DFT results

crystal & space group & system & method & remark & substitution energy [eV] \\
\hline
NaLiH2S2 & C2 & substitutional iodine impurity at the sulfur site, site fraction 1/8 & GGA-PBEsol & doubtful & 1.77 \\
CdSnGeO4 & Pmc21 & Bi substituting for Ge, 1 in 4 & GGA-PBEsol & - & 0.35 \\
Ti8CN4 & P-4m2 & substitutional hafnium impurity at the titanium site (site 4 of 4), site fraction 1/16 & vdW-DF-C09 & doubtful: it includes the strain energy of another functional's geometry & 0.25 \\
HgZnTe2 & P1 & substitutional bismuth impurity at the zinc site (site 1 of 3), site fraction 1/6 & r²SCAN & doubtful & 1.99 \\
AgCu4Sn & F-43m & Cd substituting for Sn, 1 in 4 & PET-OMAD-S (machine-learned potential) & - & 0.08 \\
Ti3TaGa2N2 & P3m1 & substitutional iron impurity at the gallium site (next to 6 Ga and 6 Ti), site fraction 1/8 & r²SCAN & - & 1.35 \\
zinc blende SiC & - & substitutional vanadium impurity at the silicon site, site fraction 1/27 & HSE06 & - & 2.01 \\
Ba2Pd6CuP & R-3m & Ag substituting for Cu, 1 in 4 & GGA-PBEsol & - & 0.66 \\